DFT results

formula  system  functional  remark  result
anatase TiO$_{2}$(001) with a terminal hydroxyl coverage of 4.7 OH/nm²  reaction O-H* + MoO2Cl2 → O-MoO2Cl* + HCl (first ligand exchange), 1.28 nm² simulation cell  RPBE//r2SCAN+rVV10  r2SCAN+rVV10 missed its lab check on barriers  TS energy vs. separated reactants 0.64 eV; reverse barrier height with respect to the products in their adsorbed state 0.58 eV
a-SiO$_{2}$ with an OH site density of 4.1 sites/nm²  reaction O-H* + Ru(dmbd)(CO)3 → O-Ru(CO)3(dmbd·H)* (Ru(dmbd)(CO)3 = tricarbonyl(2,3-dimethylbutadiene)ruthenium) at a full inhibitor layer of trimethoxy(propyl)silane (bound by Si(nPr)(OMe)3 + H* → SiC5H13O2* + CH4O; 2.8 per nm²), less one molecule per cell,, 1.45 nm² periodic slab model  HSE06-D3(BJ)//r2SCAN+rVV10  not checked against measurements; an unconfirmed saddle; one patch of a glass that a learned potential made; the slab has a lower form  apparent activation energy relative to the separated reactants 1.22 eV; ΔE‡ (from the adsorbed state) 2.15 eV
pristine Ru(0001)  reaction HfCp(NMe2)3 → C11H22HfN3* + H* (by C-H scission; HfCp(NMe2)3 = (cyclopentadienyl)tris(dimethylamido)hafnium) at a full inhibitor layer of butylamine (bound by BuNH2 → C4H10N* + ½ H2; 2.5 per nm²), 1.57 nm² periodic slab model  rev-vdW-DF2//r2SCAN+rVV10  not checked against measurements; the inhibitors move aside, over an unknown barrier  apparent activation energy relative to the separated reactants 0.63 eV; ΔE‡ (from the adsorbed state) 1.36 eV; change in transition-state energy on inhibition, inhibited minus uninhibited, most favourable site on each surface 2.96 eV; final-state energy with products adsorbed, relative to reactants at infinite separation -0.68 eV
hydroxylated monoclinic ZrO2(-111), with 4.5 bridging OH per nm²  reaction [C6H6N]* + Ru(tmm)(CO)3 → [C6H6N]Ru(tmm)(CO)2* + CO (Ru(tmm)(CO)3 = tricarbonyl(trimethylenemethane)ruthenium) at a full inhibitor layer of aniline (bound by aniline + OH* → C6H6N* + H2O; 2.3 per nm²), 1.33 nm² cell  ωB97M-V//r2SCAN+rVV10  not checked against measurements; an unconfirmed saddle  apparent activation energy relative to the separated reactants 0.93 eV; ΔE‡ (from the adsorbed state) 1.86 eV
model of the native oxide film on cobalt, wurtzite CoO(0001) with bridging OH at a surface density of 5.7 nm⁻²  reaction [C4H9S]* + MoCl5 → Cl* + [C4H9S]MoCl4 at a full inhibitor layer of butanethiol (bound by BuSH + OH* → C4H9S* + H2O; 5.7 per nm²), 1.40 nm² periodic slab model  rev-vdW-DF2//r2SCAN+rVV10  not checked against measurements; a higher saddle may lie on the way; from a constrained structure, not a true saddle; its electronic state is in doubt; this method nearly closes the oxide's gap  apparent activation energy relative to the separated reactants 1.54 eV; ΔE‡ (from the adsorbed state) 2.26 eV
pristine Mo(110)  reaction Hf(NMe2)4 → Hf(NMe2)3* + NMe2* (Hf(NMe2)4 = tetrakis(dimethylamido)hafnium) at a full inhibitor layer of 3-hexyne (bound by hexyne → C6H9* + ½ H2; 3.3 per nm²), 1.54 nm² periodic slab model  optB88-vdW//r2SCAN+rVV10  not checked against measurements; a structure isn't fully relaxed; from a constrained structure, not a true saddle  apparent activation energy relative to the separated reactants 2.56 eV; ΔE‡ (from the adsorbed state) 3.48 eV; change in transition-state energy on inhibition, inhibited minus uninhibited, most favourable site on each surface 5.32 eV
Al$_{2}$O$_{3}$ with an amorphous structure  reaction Al-O + CH3OH → Al-OCH3 + H-O of one molecule with one Al-O bond, one typical site with d(Al–O) = 1.91 Å, CN(attacked Al) = 5 O, CN(leaving O) = 4 Al, ∠Al–O–Al = 91°, 92° and 156° to this bond  r2SCAN on r2SCAN+rVV10 geometries  barely checked against measurements; a learned potential made the glass; other bonds change too; probably about 0.2 eV too low, to judge by coupled cluster on molecules; the search is unsure in glasses with a metal; the attacked bond doesn't fully break; includes a lasting rearrangement of the glass  barrier height ΔE‡ relative to the infinitely separated molecule and glass 4.73 eV
a-HfO$_{2}$ with an OH site density of 6.7 sites/nm²  reaction [C4H10O3P]H* + Hf(NEtMe)4 → [C4H10O3P]Hf(NEtMe)3* + HNEtMe (Hf(NEtMe)4 = tetrakis(ethylmethylamido)hafnium) at a full inhibitor layer of butylphosphonic acid (bound by BuPO3H2 + OH* → PC4H10O3* + H2O; 3.3 per nm²), 1.19 nm² periodic slab model  optB88-vdW//r2SCAN+rVV10  not checked against measurements; from a constrained structure, not a true saddle; one patch of a glass that a learned potential made  apparent activation energy relative to the separated reactants -0.59 eV; ΔE‡ (from the adsorbed state) 0.51 eV
β-Si3N4(0001) with 6.0 OH and 6.0 NH per nm²  reaction O-H* + Hf(NMe2)4 → O-Hf(NMe2)3* + HNMe2 (Hf(NMe2)4 = tetrakis(dimethylamido)hafnium) at a full inhibitor layer of (dimethylamino)trimethylsilane (bound by SiMe3(NMe2) + H* → SiC3H9* + C2H7N; 2.0 per nm²), 1.50 nm² cell  r2SCAN+rVV10  not checked against measurements; from a constrained structure, not a true saddle; the slab has a lower form  apparent activation energy relative to the separated reactants 0.62 eV; ΔE‡ (from the adsorbed state) 1.18 eV; change in transition-state energy on inhibition, inhibited minus uninhibited, most favourable site on each surface 1.58 eV
pristine Cu(111)  reaction Hf(NEtMe)4 → Hf(NEtMe)3* + NEtMe* (Hf(NEtMe)4 = tetrakis(ethylmethylamido)hafnium) at a full inhibitor layer of pyridine (bound by pyridine → C5H4N* + ½ H2; 4.7 per nm²), less one molecule per cell,, 1.48 nm² periodic slab model  rev-vdW-DF2//r2SCAN+rVV10  not checked against measurements; from a constrained structure, not a true saddle  apparent activation energy relative to the separated reactants 2.31 eV; ΔE‡ (from the adsorbed state) 3.20 eV; change in transition-state energy on inhibition, inhibited minus uninhibited, most favourable site on each surface 3.17 eV
hydrogenated amorphous silicon carbonitride (a-SiCN:H, 21 at.% H, Si$_{46}$N$_{32}$C$_{26}$H$_{28}$ cell)  reaction Si-H + HF → Si-F + H2 of one molecule with one Si-H bond, for a single site chosen for its low-energy product, bond length 1.48 Å, the Si under attack bound to 1 H and 3 N and the departing H to 1 Si  r2SCAN on r2SCAN+rVV10 geometries  barely checked against measurements; the glass is a bond-switching model; this glass's gap and easiest reactions may be those of defects; probably about 0.2 eV too low, to judge by coupled cluster on molecules  barrier height ΔE‡ relative to the infinitely separated molecule and glass 1.35 eV; activation energy E$_{a}$ from the lowest-energy pre-reaction state at the bond 1.68 eV
pristine W(110)  reaction [C4H7O]* + Ru(EtCp)2 → EtCp* + [C4H7O]Ru(EtCp)* (Ru(EtCp)2 = bis(ethylcyclopentadienyl)ruthenium) at a full inhibitor layer of butanal (bound by butanal → C4H7O* + ½ H2; 4.0 per nm²), 1.48 nm² periodic slab model  rev-vdW-DF2//r2SCAN+rVV10  not checked against measurements; from a constrained structure, not a true saddle  apparent activation energy relative to the separated reactants 5.17 eV; ΔE‡ (from the adsorbed state) 5.74 eV
bare TiN(100)  reaction TiCl4 → TiCl3* + Cl* at a full inhibitor layer of acetic acid (bound by AcOH → C2H3O2* + ½ H2; 5.6 per nm²), less one molecule per cell,, 1.78 nm² cell  optB88-vdW//r2SCAN+rVV10  not checked against measurements; from a constrained structure, not a true saddle  apparent activation energy relative to the separated reactants -1.19 eV; ΔE‡ (from the adsorbed state) 0.51 eV; change in transition-state energy on inhibition, inhibited minus uninhibited, most favourable site on each surface 1.61 eV
Cu2O(100) with 5.6 bridging OH per nm² (a model of copper's native oxide)  reaction MoOCl4 → MoOCl3* + Cl*, 1.43 nm² cell  HSE06-D3(BJ)//r2SCAN+rVV10  r2SCAN+rVV10 missed its lab check on barriers; a spin crossing wasn't calculated; its electronic state is in doubt  apparent activation energy relative to the separated reactants -2.15 eV
porous organosilicate glass (SiCOH) with two methyl groups to three Si (modelled as Si27C18O45H54)  reaction Si-CH3 + HF → Si-F + CH4 of one molecule with one Si-CH3 bond, mean over 3 typical bonds  r2SCAN on r2SCAN+rVV10 geometries  barely checked against measurements; the glass is a bond-switching model; probably about 0.2 eV too low, to judge by coupled cluster on molecules  barrier height ΔE‡ relative to the infinitely separated molecule and glass 1.51 eV; activation energy E$_{a}$ from the lowest-energy pre-reaction state at the bond 1.83 eV
pristine Co(0001)  reaction Hf(NMe2)4 → C8H23HfN4* + H* (by C-H scission; Hf(NMe2)4 = tetrakis(dimethylamido)hafnium) at a full inhibitor layer of acetylacetone (enol) (bound by Hacac → C5H7O2* + ½ H2; 2.7 per nm²), 1.47 nm² periodic slab model  optB88-vdW//r2SCAN+rVV10  not checked against measurements; from a constrained structure, not a true saddle; the inhibitors move aside, over an unknown barrier  apparent activation energy relative to the separated reactants 0.48 eV; ΔE‡ (from the adsorbed state) 1.38 eV
hydrogenated amorphous carbon (a-C:H) with 36% H (modelled as C96H54)  reaction C=C + H2O → C(OH)-CH of one molecule with one C=C bond, at one 1.34 Å bond picked for a low transition state, with the attacked C bonded to 3 C, and the double bond's other C to 1 H and 2 C at angles of 116° and 128° to the bond  PBE0-D3(BJ) on r2SCAN+rVV10 geometries  barely checked against measurements; the glass is a bond-switching model; probably about 0.2 eV too low, to judge by coupled cluster on molecules  barrier height ΔE‡ relative to the infinitely separated molecule and glass 1.69 eV; activation energy E$_{a}$ from the lowest-energy pre-reaction state at the bond 2.00 eV
a-InGaZnO$_{4}$ with an OH site density of 6.9 sites/nm²  reaction HfCl4 → HfCl3* + Cl* at a full inhibitor layer of butanethiol (bound by BuSH + OH* → C4H9S* + H2O; 5.2 per nm²), 1.16 nm² periodic slab model  optB88-vdW//r2SCAN+rVV10  not checked against measurements; a surface atom is drawn up, over an unknown barrier; one patch of a glass that a learned potential made; the slab has a lower form; the top may be a constrained point on the way into the layer  apparent activation energy relative to the separated reactants 0.70 eV; change in transition-state energy on inhibition, inhibited minus uninhibited, most favourable site on each surface 2.40 eV
methylated silica glass (SiCOH) with three Si atoms per methyl group (simulation cell Si$_{30}$C$_{10}$O$_{55}$H$_{30}$)  reaction Si-CH3 + H2 → Si-H + CH4 of one molecule with one Si-CH3 bond, mean value for 3 representative bonds  rev-vdW-DF2 on r2SCAN+rVV10 geometries  barely checked against measurements; the glass is a bond-switching model; probably about 0.2 eV too low, to judge by coupled cluster on molecules  barrier height ΔE‡ relative to the infinitely separated molecule and glass 2.93 eV; activation energy E$_{a}$ from the lowest-energy pre-reaction state at the bond 2.95 eV
Si(111), with one F on each top Si atom  etch step (*Si)3SiF + Cl(g) → (*Si)2SiClF + *Si• (Cl• breaking the Si-Si back bond), 1.15 nm² cell  rev-vdW-DF2//r2SCAN+rVV10  r2SCAN+rVV10 missed its lab check on barriers; a barrierless path may exist; its electronic state is in doubt; semilocal DFT tends to lower or remove radicals' barriers; the saddle may be that of another motion; without the halogen atom's spin-orbit coupling  E$_{TS}$ relative to the separated reactants -1.44 eV
amorphous hydrogenated silicon with 10 at.% hydrogen content (simulated as H$_{12}$Si$_{108}$)  reaction Si-H + HF → Si-F + H2 of one molecule with one Si-H bond, at one 1.49 Å bond picked as typical, with the attacked Si bonded to 2 H and 2 Si, and the leaving H to 1 Si  r2SCAN+rVV10  barely checked against measurements; a learned potential made the glass; some cells of the glass have a lower form; probably about 0.2 eV too low, to judge by coupled cluster on molecules  barrier height ΔE‡ relative to the infinitely separated molecule and glass 1.25 eV
hydrogenated amorphous SiC with 42 atomic percent hydrogen (simulated as Si$_{40}$C$_{44}$H$_{60}$)  reaction Si-CH3 + H2O → Si-OH + CH4 of one molecule with one Si-CH3 bond, one reaction site selected for a low transition state, bond length 1.85 Å, 4 C on the attacked Si, 3 H and 1 Si on the leaving C, angles to that bond at C of 105°, 111° and 116°  r2SCAN+rVV10  barely checked against measurements; the glass is a bond-switching model; probably about 0.2 eV too low, to judge by coupled cluster on molecules  barrier height ΔE‡ relative to the infinitely separated molecule and glass 1.63 eV; activation energy E$_{a}$ from the lowest-energy pre-reaction state at the bond 2.15 eV
native oxide of molybdenum, modeled as amorphous MoO$_{3}$ with 4.1 OH per nm²  reaction O-[C6H11]* + MoCl5 → O-MoCl4* + [C6H11]Cl at a full inhibitor layer of 3-hexyne (bound by hexyne + H* → C6H11*; 2.7 per nm²), 1.46 nm² periodic slab model  rev-vdW-DF2//r2SCAN+rVV10  not checked against measurements; a structure isn't fully relaxed; from a constrained structure, not a true saddle; one patch of a glass that a learned potential made  apparent activation energy relative to the separated reactants 2.23 eV; ΔE‡ (from the adsorbed state) 2.86 eV
amorphous SiOₓ with x = 1.5 (modelled as Si44O66)  reaction Si-O + H2O → Si-OH + H-O of one molecule with one Si-O bond, at one 1.63 Å bond picked for a low product, with the attacked Si bonded to 4 O, and the leaving O to 2 Si at an angle of 153° to the bond  r2SCAN+rVV10  barely checked against measurements; the glass is a bond-switching model; probably about 0.2 eV too low, to judge by coupled cluster on molecules  barrier height ΔE‡ relative to the infinitely separated molecule and glass 0.85 eV; activation energy E$_{a}$ from the lowest-energy pre-reaction state at the bond 1.50 eV
Si$_{22}$C$_{22}$O$_{33}$H$_{66}$ model of organosilicate glass (SiCOH) with a methyl-to-silicon ratio of 1  reaction Si-O + HBr → Si-Br + H-O of one molecule with one Si-O bond, lowest obtained in a survey of bonds of the same type  PBE0-D3(BJ) on r2SCAN+rVV10 geometries  barely checked against measurements; the glass is a bond-switching model; probably about 0.2 eV too low, to judge by coupled cluster on molecules  barrier height ΔE‡ relative to the infinitely separated molecule and glass 0.72 eV
a-Ta$_{2}$O$_{5}$ with an OH site density of 4.7 sites/nm²  reaction O-H* + HfCpCl3 → O-Hf(C5H5)Cl2* + HCl (HfCpCl3 = trichloro(cyclopentadienyl)hafnium), 1.27 nm² periodic slab model  r2SCAN+rVV10  this method missed its lab check on barriers; one patch of a glass that a learned potential made; other bonds change too; the slab has a lower form  apparent activation energy relative to the separated reactants -1.04 eV
carbon-bridged OSG (SiCOH) with bridging CH$_{2}$:O = 1:3 (model Si$_{32}$C$_{16}$O$_{48}$H$_{32}$)  reaction Si-O + H2 → Si-H + H-O of one molecule with one Si-O bond, one representative site, d(Si–O) = 1.63 Å, ∠Si–O–Si = 144°, attacked Si bound to 4 O, leaving O to 2 Si  PBE0-D3(BJ) on r2SCAN+rVV10 geometries  barely checked against measurements; the glass is a bond-switching model; probably about 0.2 eV too low, to judge by coupled cluster on molecules  barrier height ΔE‡ relative to the infinitely separated molecule and glass 2.81 eV; activation energy E$_{a}$ from the lowest-energy pre-reaction state at the bond 2.93 eV
fluorosilicate glass (SiOF) with 7% F (modelled as Si36F8O68)  reaction Si-O + H2O → Si-OH + H-O of one molecule with one Si-O bond, at one 1.63 Å bond picked for a low transition state and for a low product, with the attacked Si bonded to 4 O, and the leaving O to 2 Si at an angle of 123° to the bond  r2SCAN on r2SCAN+rVV10 geometries  barely checked against measurements; the glass is a bond-switching model; probably about 0.2 eV too low, to judge by coupled cluster on molecules  barrier height ΔE‡ relative to the infinitely separated molecule and glass 0.65 eV; activation energy E$_{a}$ from the lowest-energy pre-reaction state at the bond 0.87 eV
ZrSiO$_{4}$ with an amorphous structure  reaction Si-O + H2O → Si-OH + H-O of one molecule with one Si-O bond, mean value for 3 representative bonds  r2SCAN on r2SCAN+rVV10 geometries  barely checked against measurements; a learned potential made the glass; probably about 0.2 eV too low, to judge by coupled cluster on molecules; the search is unsure in glasses with a metal; at some sites the attacked bond doesn't fully break; at some sites a higher saddle may lie on the way; at some sites the H passes by way of another atom  barrier height ΔE‡ relative to the infinitely separated molecule and glass 1.35 eV
a-WO$_{3}$ surface (4.1 OH nm⁻²) representing the native oxide of tungsten  reaction O-H* + Hf(NMe2)4 → O-Hf(NMe2)3* + HNMe2 (Hf(NMe2)4 = tetrakis(dimethylamido)hafnium) at a full inhibitor layer of (dimethylamino)trimethylsilane (bound by SiMe3(NMe2) + H* → SiC3H9* + C2H7N; 2.7 per nm²), less one molecule per cell,, 1.46 nm² periodic slab model  rev-vdW-DF2//r2SCAN+rVV10  not checked against measurements; may be too low, as electrons probably enter the slab's coarsely sampled conduction band; one patch of a glass that a learned potential made; the top may be a constrained point on the way into the layer  apparent activation energy relative to the separated reactants 0.67 eV; change in transition-state energy on inhibition, inhibited minus uninhibited, most favourable site on each surface 1.77 eV